Simulation summary

r²SCAN predicts that the 197Au Mössbauer spectrum of AgAuO2 (silver gold oxide) (No. 53) has a QS(Au) of 2.05 mm/s, an electric field gradient (EFG) Vzz at gold nuclei of 19.2 ×10²¹ V/m² and a quadrupole asymmetry parameter for gold of 0.19.
r²SCAN gives the 197Au Mössbauer spectrum of Sr-Au-Zn compound SrAuZn11 (No. 12) a QS(Au) of -0.26 mm/s, an electric field gradient (EFG) Vzz at gold nuclei of -2.44 ×10²¹ V/m² and a quadrupole asymmetry parameter for gold of 0.18.
r2SCAN+rVV10 predicts that the 197Au Mössbauer spectrum of AuInZrTe3 (gold indium zirconium telluride) (No. 11) has a QS(Au) of 0.44 mm/s, an electric field gradient (EFG) Vzz at gold nuclei of 4.05 ×10²¹ V/m² and a quadrupole asymmetry parameter for gold of 0.42.
r²SCAN predicts that the 193Ir Mössbauer spectrum of La-Rh-Ir compound La4RhIr2 (No. 12) has a QS(Ir) of -3.64 mm/s, an electric field gradient (EFG) Vzz at iridium nuclei of -23.6 ×10²¹ V/m² and a quadrupole asymmetry parameter for iridium of 0.07.
r²SCAN gives the 197Au Mössbauer spectrum of Sr-Au-Sn compound SrAu2Sn2 (No. 139) a QS(Au) of -0.64 mm/s, an electric field gradient (EFG) Vzz at gold nuclei of -5.99 ×10²¹ V/m² and a quadrupole asymmetry parameter for gold of 0.00.
r2SCAN+rVV10 predicts that the 197Au Mössbauer spectrum of CsAuSe3 (cesium gold selenide) (No. 15) has a QS(Au) of -5.01 mm/s, an electric field gradient (EFG) Vzz at gold nuclei of -47.2 ×10²¹ V/m² and a quadrupole asymmetry parameter for gold of 0.05.
r²SCAN gives the 193Ir Mössbauer spectrum of Zr3NiIr2Zn2Al (No. 38) a QS(Ir) of 5.36 mm/s, an electric field gradient (EFG) Vzz at iridium nuclei of 34.6 ×10²¹ V/m² and a quadrupole asymmetry parameter for iridium of 0.15.
r²SCAN predicts that the 197Au Mössbauer spectrum of NiAuAl4 (P4/mmm) has a QS(Au) of -1.76 mm/s, an electric field gradient (EFG) Vzz at gold nuclei of -16.6 ×10²¹ V/m² and a quadrupole asymmetry parameter for gold of 0.00.